With DFT-PBE, we obtain for Li3Sb (lithium antimonide) (Fm-3m) (+1.6% axial strain in the [110] direction) a CBM effective mass of 0.37 mₑ.
Calculations on MgO (Fm-3m) with DFT-PBE yield a CBM effective mass of 0.33 mₑ.
Calculations on AlB2N2P (P3m1) with LAK yield a CBM effective mass of 0.42 mₑ.
With mBJ, we obtain for SnZnO2 (I-42d) a CBM effective mass of 0.51 mₑ.
With DFT-PBE, we obtain for zinc-blende cadmium telluride ((001) in-plane biaxial strain of +1%) a CBM effective mass of 0.05 mₑ. Experimentally, unstrained CdTe (zincblende, F-43m) has an electron mass of 0.1 m_e.
Calculations on Ag2AlGaTe4 (I-4) with DFT-PBE yield a CBM effective mass of 0.07 mₑ.
Calculations on NaCl-type magnesium selenide with DFT-PBEsol yield a CBM effective mass of 0.28 mₑ.
Calculations on In2AlP3 (Imm2) with DFT-PBEsol yield a CBM effective mass of 0.11 mₑ.
Calculations on HfPtSi (F-43m) ((001) in-plane biaxial strain of -1.2%) with vdW-DF-C09 (remark: doubtful) yield a CBM effective mass of 1.07 mₑ.
Calculations on rock-salt calcium sulphide (Fm-3m) (+1% axial strain in the [001] direction) with PBE+D4 (remark: doubtful) yield a CBM effective mass of 0.42 mₑ.
Calculations on InGaAlP3 (P3m1) with DFT (LDA) yield a CBM effective mass of 0.13 mₑ.
Calculations on w-boron nitride ((11-20) in-plane biaxial strain of -0.8%) with DFT-PBE yield a CBM effective mass of 0.40 mₑ.
With optB88-vdW, we obtain for LiScS2 (R-3m) (at 2 GPa) a CBM effective mass of 0.55 mₑ.
Calculations on Na2Te (Fm-3m) with DFT-PBEsol yield a CBM effective mass of 0.21 mₑ.
With GFN1-xTB (tight binding), we obtain for 3C-silicon carbide (F-43m) (at 5 GPa) a CBM effective mass of 0.42 mₑ. Measurements on SiC (3C, F-43m) at ambient pressure find an electron mass of 0.32 m_e (conductivity).
With DFT (LDA), we obtain for NaNO2 (Imm2) (+0.5% biaxial strain in the (010) plane) a CBM effective mass of 2.45 mₑ.
Calculations on pyrite-type MgSe2 with DFT-PBEsol yield a CBM effective mass of 0.61 mₑ.
With GFN1-xTB (tight binding), we obtain for wurtzite CuI (P63mc) a CBM effective mass of 0.16 mₑ. In the lab, CuI (F-43m) shows an electron mass of 0.33 m_e (from emission band temperature shift, exciton-electron collision emission).
Calculations on Si2P2O (Cmc2_1) with WC yield a CBM effective mass of 0.42 mₑ.
Calculations on Zn2STe (R3m) (-1.5% uniaxial strain along [0001]) with DFT (LDA) yield a CBM effective mass of 0.12 mₑ.
Calculations on rock-salt calcium telluride with DFT (LDA) yield a CBM effective mass of 0.31 mₑ.
With DFT-PBEsol, we obtain for Na3LiH4 (Pm-3m) a CBM effective mass of 0.64 mₑ.
Calculations on Li4I3Br (Pm-3m) with DFT-r2SCAN yield a CBM effective mass of 0.34 mₑ.
With DFT-PBEsol, we obtain for lucabindiite (KAs4O6Cl) a CBM effective mass of 0.39 mₑ.